amorphous InGaZnO4 of low density (4.75 g/cm³), H atom (neighbours Zn at 1.55 Å (which has 2 O); nearest O at 2.78 and 2.85 Å) at interstitial H (charge -1; as H on metal; nearest metals Zn at 1.6 Å, In at 2.5 Å, Zn at 2.7 Å, Zn at 3.0 Å and In at 3.1 Å) / HSE06 on r2SCAN geometries (remark: such values missed their lab check, which had only other elements; a learned potential made the glass; usually not the lowest form at this charge; includes a lasting rearrangement of the glass) / quadrupole coupling C_Q of ²H: 0.074 MHz / field-gradient asymmetry η: 0.08